Simulation summary

| Crystal | Functional | Remark | Result |
|---|---|---|---|
| C_1 on Ta(110) | r²SCAN+rVV10 | this method missed its lab check on barriers; the saddle lies beneath the surface | ΔE_hop, easy direction 1.695 eV |
| Ta_1 on Cu(110) | GGA-PBEsol | the same calculation in r2SCAN+rVV10 missed its lab check on barriers; the adatom is metastable, as it's lower once it enters or rearranges the surface | ΔE_hop, easy direction 0.066 eV; second-lowest directional hopping barrier for surface diffusion 2.414 eV; energy barrier for the exchange mechanism with a surface atom 0.066 eV |
| Ta_1 on W(110) | RPBE | the same calculation in r2SCAN+rVV10 missed its lab check on barriers | ΔE_hop, easy direction 0.718 eV |
| isolated Co adatom on Ru(0001) whose top layer contains Al at a fraction of 1/4 | r²SCAN+rVV10 | not checked against measurements; the slab's magnetism may be an artefact; the added element's arrangement is assumed | ΔE_hop, easy direction 0.483 eV |
| single adsorbed Mo atom on Mo(110) surface-alloyed with Bi to 25% of the top layer | r²SCAN+rVV10 | not checked against measurements; the adatom is metastable, as it's lower once it enters or rearranges the surface; it may sink or react before it hops; the adatom is partly embedded, or the surface buckles under it; the added element's arrangement is assumed | ΔE_hop, easy direction 1.092 eV; second-lowest directional hopping barrier for surface diffusion 1.307 eV; energy barrier for the exchange mechanism with a surface atom 0.334 eV |
| V monomer on Co(0001) | r²SCAN+rVV10 | this method missed its lab check on barriers; functionals disagree on its spin | ΔE_hop, easy direction 0.114 eV |
| one ruthenium adatom on a 1×1 commensurate platinum overlayer two atomic layers thick on Ir(111) | GGA-PBEsol | not checked against measurements; the added element's arrangement is assumed | ΔE_hop, easy direction 0.182 eV |